Computed values

Al1 Pt3 (space group Pm-3m), Pt-site Li (Li(Pt)), 1 in 24 by PET-MAD-S 1.6 (machine-learned potential) => substitution energy -0.5 eV